Calculated properties

Task: estimate the transition-state theory on optB88-vdW//r²SCAN+rVV10 result for the reaction [C6H5O]* + Ru(tmm)(CO)3 → [C6H5O]Ru(tmm)(CO)2* + CO (Ru(tmm)(CO)3 = tricarbonyl(trimethylenemethane)ruthenium) at a full inhibitor layer of phenol (bound by phenol + OH* → C6H5O* + H2O; 4.1 per nm²), less one molecule per cell, on a-SiO2 with a surface OH coverage of 4.1 per nm² (10 Pa gas pressure, 1.45 nm² cell) (remark: not checked against measurements; from a constrained structure, not a true saddle; one patch of a glass that a learned potential made; the slab has a lower form; with estimated vibrations).
Answer: Arrhenius parameter E_a for the rate constant from the adsorbed state at 250 °C 2.38 eV, common logarithm of the forward reaction rate coefficient (per second, from the adsorbed state) at 250 °C -11.0, common logarithm of the rate coefficient for the reverse process (per second) at 250 °C 11.1 and base-10 logarithm of the reactive sticking coefficient, 250 °C -21.9